Computed values

r2SCAN meta-GGA run on barium orthotellurate in No. 14 finished: theoretical band-gap energy = 4.2 eV
r2SCAN meta-GGA run on LaNi2Zn3 in No. 62, (100) facet, NSP calculation finished: electron work function = 4.1 eV
r2SCAN meta-GGA run on Th3PaC4 in No. 8 finished: volumetric mass density = 10.31 g/cm3, E_compound − E_competing phases = 144 meV atom⁻¹, cohesive energy Ec = 7.15 eV per atom, DOS(EF) = 0.61 per eV per atom
RPBE run on Zr5Pd5Cu2Au8 in No. 13, (010) facet finished: ΔE_H (RPBE) = -0.19 eV